{"formula": "ordered BaTe₀.₈Se₀.₂", "sg": "#71", "xc": "r²SCAN+rVV10", "energy separation ΔE to the next valence band [eV]": 0.00}